Simulation summary

| formula | case | theory | remark | ¹⁷O C_Q [MHz] |
|---|---|---|---|---|
| amorphous InGaZnO₄ generated with a cooling rate of 270 K/ps | O atom (bonded to 3 In and 1 Ga; 3.12 Å from the defect) at interstitial H (charge -1; as a hydroxyl; nearest metals Zn at 2.6 Å, In at 2.7 Å, In at 2.7 Å, In at 2.7 Å and In at 2.9 Å) | LAK on r²SCAN geometries | such values missed their lab check; a learned potential made the glass; it may ionize in a larger cell; metals trap two of the electrons, and in HSE06 such forms are almost never as stable as charge +1 | 2.74 |